Simulation summary

When dihafnium nitride in R-3m, #166 is calculated with r²SCAN+SOC, the DOS within ~0.2 eV of EF is 0.716 states/eV per atom, the average band velocity magnitude at EF is 3.818 10⁵ m/s and the total energy with respect to the P-3m1 structure is 105.0 meV per atom.

When WMoSiGe3 in Cm (+0.5% uniaxial strain along [100]) is calculated with optB88-vdW, the DOS within ~0.2 eV of EF is 0.205 states/eV per atom.

We ran SCAN on Ti3TaC2N2 in P4/mmm, #123 and found that its DOS within ~0.2 eV of EF is 0.345 states/eV per atom.

We ran WC on AlVHf in P4/nmm, #129 and found that its DOS within ~0.2 eV of EF is 0.892 states/eV per atom.

We ran SOGGA on ZnMgAu2 in P4/mmm, #123 and found that its DOS within ~0.2 eV of EF is 0.234 states/eV per atom, its modulus of rigidity (Hill average) is 30.63 GPa, its polycrystalline Young's modulus (Hill) is 84.54 GPa, its C11 is 133.6 GPa, its C12 is 112.2 GPa and its C13 is 112.4 GPa.

When InGeP in Cm, #8 is calculated with HSE06, the DOS within ~0.2 eV of EF is 0.352 states/eV per atom and the average band velocity magnitude at EF is 12.12 10⁵ m/s.

When Ga2BaSb in P4mm, #99 is calculated with HSE06, the DOS within ~0.2 eV of EF is 0.304 states/eV per atom and the average band velocity magnitude at EF is 5.123 10⁵ m/s.

We ran PBEsol on ZrTa2Mg in P4mm, #99 and found that its DOS within ~0.2 eV of EF is 0.944 states/eV per atom, its ħω_p (directional average) is 4.687 eV, its basal-plane Drude plasma energy ħω_p is 5.434 eV, its direction-averaged ρλ is 10.10 10⁻¹⁶ Ω m², its bulk resistivity × MFP, basal plane is 7.474 10⁻¹⁶ Ω m² and its bulk resistivity × MFP, c direction is 33.98 10⁻¹⁶ Ω m².

When Au3V in Pm-3m, #221 is calculated with MS1, the DOS within ~0.2 eV of EF is 0.498 states/eV per atom, the average band velocity magnitude at EF is 5.121 10⁵ m/s, the spin polarization ratio near the Fermi energy is 3.75 % and the maximum local spin moment is 2.386 μ_B.

When RuV2Ta in F-43m, #216 is calculated with HSE06, the DOS within ~0.2 eV of EF is 0.554 states/eV per atom and the average band velocity magnitude at EF is 5.014 10⁵ m/s.

When TlAgGeH6 in P312, #149 is calculated with AM05, the DOS within ~0.2 eV of EF is 0.100 states/eV per atom.

When Zn3Cu2 in P-3m1, #164 is calculated with optB88-vdW, the DOS within ~0.2 eV of EF is 0.341 states/eV per atom.

We ran PBEsol on GaRhV6 in Pm-3, #200 and found that its DOS within ~0.2 eV of EF is 1.101 states/eV per atom, its modulus of rigidity (Hill average) is 96.52 GPa, its polycrystalline Young's modulus (Hill) is 251.3 GPa, its C11 is 367.7 GPa, its C12 is 133.1 GPa and its C44 is 84.72 GPa.

When Hf2RuAl3 in R-3m is calculated with HSE06, the DOS within ~0.2 eV of EF is 0.550 states/eV per atom, the modulus of rigidity (Hill average) is 96.90 GPa, the polycrystalline Young's modulus (Hill) is 240.6 GPa, the C11 is 265.0 GPa, the C12 is 98.88 GPa and the C13 is 91.02 GPa.

When AlB2As2Sb in Imm2, #44 (lattice parameters set to GaB2As2Sb values) is calculated with LDA, the DOS within ~0.2 eV of EF is 0.103 states/eV per atom.

When NiInF6 in R-3, #148 (ε_[0001] = +1.5%, uniaxial) is calculated with PBEsol, the DOS within ~0.2 eV of EF is 0.471 states/eV per atom, the spin polarization ratio near the Fermi energy is 99.98 % and the maximum local spin moment is 0.796 μ_B.